DFT results

rSCAN predicts that a (100) slab of ordered Ga0.2Al0.8N [I-4] (3.5-Å-thick slab) (remark: doubtful: it includes the strain energy of another functional's geometry) has a surface energy γ of 3.73 J/m^2.

HISS gives a (110) slab of NbRuCu [I4mm] (11.4-Å-thick slab) (remark: doubtful: it includes the strain energy of another functional's geometry) a surface energy γ of 2.55 J/m^2.

HSEsol gives a (10-10) slab of Ta2Fe3Ga [P6_3/mmc] (8.3-Å-thick slab) (remark: doubtful: it includes the strain energy of another functional's geometry) a surface energy γ of 2.70 J/m^2.

SOGGA gives a (001) slab of AgCuAl [P2_1/m] (8.2-Å-thick slab) (remark: doubtful: it includes the strain energy of another functional's geometry) a surface energy γ of 1.59 J/m^2.

PBEsol gives the (010) surface of Ca2ScBiO6 [P21/c] (5.8 Å film) a surface energy γ of 1.18 J/m^2.

PBEsol gives the (11-20) surface of CaHgI2 [R-3m] (6.6 Å film) a surface energy γ of 0.23 J/m^2.

SCAN+rVV10 gives the (001) surface of RbBeF3 [P212121] (12.5 Å film) (remark: doubtful: it includes the strain energy of another functional's geometry) a surface energy γ of 0.20 J/m^2.

SevenNet-l3i5 (machine-learned potential) predicts that a (001) slab of Ir2Ni [I4/mmm] (10.8-Å-thick slab) has a surface energy γ of 2.85 J/m^2.

PBEsol predicts that a (010) slab of Ag5In2Sn2 [P-1] (10.1-Å-thick slab) has a surface energy γ of 0.65 J/m^2.

r²SCAN predicts that a (10-10) slab of Hf6PtTe2 [P-62m] (19.8-Å-thick slab) has a surface energy γ of 1.31 J/m^2.

r2SCAN+D3(BJ)-ATM gives a (010) slab of Nb3W3Mo2 [Immm] (9.0-Å-thick slab) a surface energy γ of 3.21 J/m^2.

r²SCAN gives a (110) slab of HfAlC2 [P4/mmm] (13.5-Å-thick slab) a surface energy γ of 1.33 J/m^2.

PBEsol predicts that a (100) slab of SrPt2CuGa [I-4m2] (8.3-Å-thick slab) has a surface energy γ of 1.16 J/m^2.

HSE06 predicts that a (110) slab of Ru3ZnSi2 [P4/mmm] (8.2-Å-thick slab) (remark: doubtful: it includes the strain energy of another functional's geometry) has a surface energy γ of 2.18 J/m^2.

r²SCAN gives a (0001) slab of Nb2V3Mo2 [R-3m] (18.7-Å-thick slab) a surface energy γ of 2.96 J/m^2.

r²SCAN predicts that a (110) slab of YScPd2 [Fm-3m] (7.1-Å-thick slab) has a surface energy γ of 1.15 J/m^2.